| compound | symmetry | system | method | remark | result |
|---|---|---|---|---|---|
| NiAl | Pm-3m | - | r²SCAN | - | Bader charge of Ni (on the site beside 8 Al and 6 Ni) -1.86 e; Bader charge of Al (on the site beside 8 Ni and 6 Al) 1.86 e |
| m-zirconium oxide | - | antimony-on-zirconium substitution, charge 0, spin 1/2, about C1 symmetry, nucleus: O with 1 Sb at 2.04 Å and 2 Zr at 2.09 to 2.17 Å, 2.04 Å from the atom with the most spin | HSE | this charge is never the stable one | oxygen-17 hyperfine interaction tensor eigenvalue closest to zero -51.7 MHz; intermediate-magnitude principal value of the ¹⁷O hyperfine tensor -52.3 MHz; ¹⁷O principal hyperfine coupling constant (largest in magnitude) -96.0 MHz; core-polarization contribution to the ¹⁷O isotropic hyperfine coupling constant 11.3 MHz |
| Si0.5Ge0.5(100)-(2×1), with one Cl on each dimer atom, after adsorbing 3.3 O per nm² | - | reaction 1/2 O2(g) → O(surface), 1.23 nm² cell | r2SCAN+rVV10 | this method missed its lab check on metals; a rebuilt layer, which a real surface needn't reach; one random arrangement of the alloy | avg. reaction energy, zero to current coverage -3.85 eV; average reaction energy from 1.6 per nm² to this coverage -3.96 eV |
| alpha-aluminium oxide | R-3c | interstitial aluminum, q = -1 | r²SCAN | such values missed their lab check | initial-state chemical shift of the oxygen 1s binding energy, referenced to the perfect host, for the atom with the 3rd highest value among 3 distinct kinds located 1.9 Å from the centre of the defect -1.13 eV; initial-state O 1s core-level binding energy shift relative to the pristine crystal for an atom 1.9 Å from the defect center (2nd highest value among 3 inequivalent site types at that distance) -1.03 eV; O 1s binding energy shift from the defect-free crystal in the initial-state approximation, for one atom 1.9 Å from the defect centre (highest value of 3 site types at this distance) -0.81 eV; O 1s binding energy shift from the defect-free crystal in the initial-state approximation, for one atom 2.7 Å from the defect centre (lower value of 2 site types at this distance) -1.07 eV; initial-state O 1s core-level shift (CLS, binding-energy scale) from pristine bulk for one atom in the shell 2.7 Å from the defect center, higher in value of the shell's 2 site classes -0.95 eV; initial-state O 1s BE shift vs. the perfect crystal (avg. of 2 atoms, 2.8 Å from defect center) -0.79 eV |